Calculations on Hf2FeIr3 in Cmmm, #65 with GGA-PBEsol yield a theoretical E_g of 0.0 eV.
Calculations on C10H12O8 in P-1 (at 4.5 GPa) with MGGAC yield a theoretical E_g of 3.5 eV.